Computed values

1. CoB2O4 (I-4), double counting: following, kelvin: 600: PBEsol+DMFT at 600 K, paramagnetic E_g (DMFT, paramagnetic) 5.7 eV, largest long-lived local moment along one axis in paramagnetic DMFT 2.9 μ_B, largest unscreened (instantaneous) local moment along one axis within DMFT 2.90 μ_B
2. TaPaRb2Se6 (P2_1/c, monoclinic): HSE06 calculated smallest direct gap 1.99 eV, calculated SOC-corrected band gap 1.86 eV
3. KCl2 (I4/mmm, tetragonal): r2SCAN+rVV10 heat of formation -1.58 eV atom⁻¹
4. Li2GeWO6 (R3, rhombohedral): r2SCAN net magnetization 0.00 μB/atom